Computed values

monoclinic K4LaNp3O12 (C2/m) | r2SCAN+U | average atomic basin volume of potassium from Bader analysis 18.8 Å^3 | average atomic basin volume of lanthanum from Bader analysis 18.3 Å^3 | average atomic basin volume of neptunium from Bader analysis 14.5 Å^3 | average atomic basin volume of oxygen from Bader analysis 15.6 Å^3
K3Sr2OsO6 (C2/m) | DFT-r2SCAN | formation energy -2.01 eV per atom